Simulation summary

crystal, symmetry, case, functional, remark, result
decomposition of adsorbed CHCHC to adsorbed CHC and adsorbed CH on the Rh(111) surface, -, -, harmonic transition-state theory on r²SCAN+rVV10//rev-vdW-DF2, the same calculation in rev-vdW-DF2 missed its lab check on barriers; the slab's lower magnetic state isn't used, "log10 k_fwd (s⁻¹) at 200 °C 1.5; log10 k_fwd (s⁻¹) at 300 °C 3.6; log10 k_fwd (s⁻¹) at 400 °C 5.1; lg(k_rev/s⁻¹) at 300 °C, site-normalised, unit coverages 1.2"
F2 over fluorinated m-HfO2(001) (7.6 F_br per nm²), -, associative (non-dissociative) adsorption at 0.95 nm⁻², ωB97M-V//r²SCAN+rVV10, "not checked against measurements; one of several forms of this termination; the surface is metastable, as it has a lower form; at best metastable, as a reacted form is lower in r2SCAN+rVV10", "adsorption energy, defined as E(adsorbate/surface) − E(surface) − E(free adsorbate) -0.25 eV"
clean (0001) surface of ruthenium, -, "N atom (in C8H24N4Ta; bonded to 2 C and Ta; N-C 1.44 Å, N-Ta 2.07 Å) of reacted Ta(NMe2)5 (split into C8H24N4Ta (on Ru) and C2H6N (on Ru)), adsorption density 0.99 nm⁻²", r²SCAN on r²SCAN+rVV10 geometries, "other products may be lower; the hole is probably overscreened in this small cell; a charge-transfer final state, so the main line may lie higher", "final-state partial charge on N from Bader analysis, including the charge of the core hole -1.19 e; change in adsorbate Bader electron population from the ground state to the core-hole state (overestimates electron transfer) 0.84"
beta-Si3N4, "P63/m, #176", "P_Si defect, charge 0, spin 1/2, about C1 symmetry, nucleus: Si with 4 N at 1.73 to 1.79 Å, 2.59 Å from the atom with the most spin", PBEsol on HSE06 geometries, this charge is never the stable one; the isotropic part lacks core polarization, Si-29 contact hyperfine constant -6.38 MHz; ²⁹Si anisotropic hyperfine parameter b (with A∥ = a + 2b) -8.99 MHz